Compound; Space group; Functional; Mean atomic volume [Å³/atom]
Zr2Hf6N; Fm-3m; GGA-PBEsol; 19.6